Calculated properties

Formula  Space group  Case  Theory  Remark  Result
GeSi$_3$  P$\bar{4}$m2  carbon on the silicon site, an ordered alloy, on the 1c site with 4 Si neighbours at a mean 2.36 Å, with the pure elements as reservoirs  rev-vdW-DF2 with HSE06 band edges  not checked against measurements  formation energy with the Fermi level at midgap 1.27 eV; favoured charge state with the Fermi energy at the middle of the band gap 0.00 e
fluorite CaF$_2$  -  arsenic on the calcium site, with the pure elements as reservoirs  rev-vdW-DF2 with HSE06 band edges  not checked against measurements  formation energy with the Fermi level at midgap 7.67 eV; favoured charge state with the Fermi energy at the middle of the band gap 1 e
HfZrO$_4$  Cmmm  nitrogen interstitial, with the pure elements as reservoirs  r²SCAN with HSE06 band edges  a lower state may be missing; not checked against measurements  formation energy with the Fermi level at midgap 3.90 eV; favoured charge state with the Fermi energy at the middle of the band gap -1 e
1T-HfS$_2$  -  hydrogen on the sulfur site, with the pure elements as reservoirs  hybrid DFT (HSE06)  not checked against measurements  formation energy with the Fermi level at midgap 1.97 eV; favoured charge state with the Fermi energy at the middle of the band gap 1 e; formation energy in the +1 charge state with the Fermi level at the valence band maximum 1.06 eV; formation energy in the 0 charge state with the Fermi level at the valence band maximum 2.78 eV
ZnInGaO$_4$  R3m  rhenium on the gallium site, with the pure elements as reservoirs  r²SCAN with HSE06 band edges  not checked against measurements  formation energy with the Fermi level at midgap 2.11 eV; favoured charge state with the Fermi energy at the middle of the band gap 2 e
ferroelectric LiTaO$_3$  -  silicon on the lithium site, with the pure elements as reservoirs  hybrid DFT (HSE06)  not checked against measurements  formation energy with the Fermi level at midgap -1.95 eV; favoured charge state with the Fermi energy at the middle of the band gap 3 e; formation energy in the +3 charge state with the Fermi level at the valence band maximum -10.18 eV; formation energy in the +2 charge state with the Fermi level at the valence band maximum -5.17 eV
alpha-quartz GeO2  P3121  As on O's site, with the pure elements as reservoirs  rev-vdW-DF2 with HSE06 band edges  not checked against measurements  formation energy with the Fermi level at midgap 3.81 eV; favoured charge state with the Fermi energy at the middle of the band gap 1 e
cubic diamond (C)  -  fluorine interstitial, with the pure elements as reservoirs  r²SCAN with HSE06 band edges  a lower state may be missing; not checked against measurements  formation energy with the Fermi level at midgap 10.67 eV; favoured charge state with the Fermi energy at the middle of the band gap 1 e
β-Ga$_2$O$_3$  -  copper interstitial, with the pure elements as reservoirs  hybrid DFT (HSE06)  a lower state may be missing; not checked against measurements  formation energy with the Fermi level at midgap 1.65 eV; favoured charge state with the Fermi energy at the middle of the band gap 1 e; formation energy in the +3 charge state with the Fermi level at the valence band maximum -2.05 eV; formation energy in the +2 charge state with the Fermi level at the valence band maximum -1.86 eV; formation energy in the +1 charge state with the Fermi level at the valence band maximum -0.46 eV
alpha-AlF3  R-3c  Fe on Al's site, with the pure elements as reservoirs  rev-vdW-DF2 with HSE06 band edges  not checked against measurements  formation energy with the Fermi level at midgap 5.84 eV; favoured charge state with the Fermi energy at the middle of the band gap 0.00 e
CuAu-ordered GaAlAs2  P-4m2  W on Ga's site, an ordered alloy, with the pure elements as reservoirs  hybrid DFT (HSE06)  a hybrid suits this metal reservoir poorly; not checked against measurements  formation energy with the Fermi level at midgap 3.70 eV; favoured charge state with the Fermi energy at the middle of the band gap 1 e; formation energy in the +1 charge state with the Fermi level at the valence band maximum 2.78 eV; formation energy in the 0 charge state with the Fermi level at the valence band maximum 3.91 eV; formation energy in the -1 charge state with the Fermi level at the valence band maximum 5.66 eV
InSb  -  boron on the indium site, with the pure elements as reservoirs  r²SCAN+rVV10 with HSE06 band edges  an unsure finite-size correction; not checked against measurements  formation energy with the Fermi level at midgap 2.31 eV; favoured charge state with the Fermi energy at the middle of the band gap 0.00 e
GaAs  -  tungsten interstitial, with the pure elements as reservoirs  r²SCAN with HSE06 band edges  a lower state may be missing; not checked against measurements  formation energy with the Fermi level at midgap 5.01 eV; favoured charge state with the Fermi energy at the middle of the band gap 1 e
trigonal YOF  -  silicon on the oxygen site, with the pure elements as reservoirs  r²SCAN with HSE06 band edges  an unsure finite-size correction; not checked against measurements  formation energy with the Fermi level at midgap 8.01 eV; favoured charge state with the Fermi energy at the middle of the band gap 6 e
Al$_7$BN$_8$  Cm  tantalum on the boron site, an ordered alloy, with the pure elements as reservoirs  rev-vdW-DF2 with HSE06 band edges  not converged with the cell's size; not checked against measurements  formation energy with the Fermi level at midgap 0.08 eV; favoured charge state with the Fermi energy at the middle of the band gap 2 e
BN  F$\bar{4}$3m  sodium interstitial, with the pure elements as reservoirs  hybrid DFT (HSE06)  a lower state may be missing; not checked against measurements  formation energy with the Fermi level at midgap 13.63 eV; favoured charge state with the Fermi energy at the middle of the band gap 1 e; formation energy in the +1 charge state with the Fermi level at the valence band maximum 10.73 eV; formation energy in the 0 charge state with the Fermi level at the valence band maximum 15.49 eV
cubic SrTiO$_3$  Pm$\bar{3}$m  ruthenium on the strontium site, with the pure elements as reservoirs  hybrid DFT (HSE06)  a hybrid suits this metal reservoir poorly; not checked against measurements  formation energy with the Fermi level at midgap 6.20 eV; favoured charge state with the Fermi energy at the middle of the band gap 2 e; formation energy in the +4 charge state with the Fermi level at the valence band maximum 1.21 eV; formation energy in the +2 charge state with the Fermi level at the valence band maximum 2.87 eV; formation energy in the +1 charge state with the Fermi level at the valence band maximum 4.65 eV; formation energy in the 0 charge state with the Fermi level at the valence band maximum 7.02 eV
anatase (TiO$_2$)  -  molybdenum interstitial, with the pure elements as reservoirs  rev-vdW-DF2 with HSE06 band edges  a lower state may be missing; an unsure finite-size correction; not checked against measurements  formation energy with the Fermi level at midgap -3.69 eV; favoured charge state with the Fermi energy at the middle of the band gap 6 e
Zn$_2$SnO$_4$  P4$_1$22  phosphorus on the zinc site, on the 4c site with 4 O neighbours at a mean 1.99 Å, with the pure elements as reservoirs  rev-vdW-DF2 with HSE06 band edges  an unsure finite-size correction; not checked against measurements  formation energy with the Fermi level at midgap -2.48 eV; favoured charge state with the Fermi energy at the middle of the band gap 3 e
tetragonal rutile SnO$_2$  -  phosphorus interstitial, with the pure elements as reservoirs  rev-vdW-DF2 with HSE06 band edges  a lower state may be missing; an unsure finite-size correction; not checked against measurements  formation energy with the Fermi level at midgap -2.04 eV; favoured charge state with the Fermi energy at the middle of the band gap 5 e
HfO$_2$  P4$_2$/nmc  iron interstitial, with the pure elements as reservoirs  rev-vdW-DF2 with HSE06 band edges  a lower state may be missing; not checked against measurements  formation energy with the Fermi level at midgap 2.74 eV; favoured charge state with the Fermi energy at the middle of the band gap 2 e
ScAl$_7$N$_8$  Cm  sulfur on the nitrogen site, an ordered alloy, on the 2a site with 4 Al neighbours at a mean 1.94 Å, with the pure elements as reservoirs  r²SCAN with HSE06 band edges  not converged with the cell's size; not checked against measurements  formation energy with the Fermi level at midgap 1.08 eV; favoured charge state with the Fermi energy at the middle of the band gap 1 e
GaSb  -  arsenic on the antimony site, with the pure elements as reservoirs  hybrid DFT (HSE06)  an unsure finite-size correction; not checked against measurements  formation energy with the Fermi level at midgap -0.28 eV; favoured charge state with the Fermi energy at the middle of the band gap 0.00 e; formation energy in the 0 charge state with the Fermi level at the valence band maximum -0.28 eV
monoclinic ZrO2  P21/c  Li on Zr's site, with the pure elements as reservoirs  hybrid DFT (HSE06)  a hybrid suits this metal reservoir poorly; not checked against measurements  formation energy with the Fermi level at midgap 7.58 eV; favoured charge state with the Fermi energy at the middle of the band gap -3 e; formation energy in the +1 charge state with the Fermi level at the valence band maximum 8.91 eV; formation energy in the -1 charge state with the Fermi level at the valence band maximum 12.14 eV; formation energy in the -3 charge state with the Fermi level at the valence band maximum 15.48 eV